{"formula": "TiNb4C4", "sg": "I4/m", "case": "Si substituting for C, 1 in 16", "xc": "DFT (r2SCAN)", "unit-cell parameter a [angstrom]": 7.087, "c-axis lattice parameter [angstrom]": 4.524, "mean distance between the dopant and its 6 nearest neighbours [angstrom]": 2.394, "volume change per atom [%]": 2.838}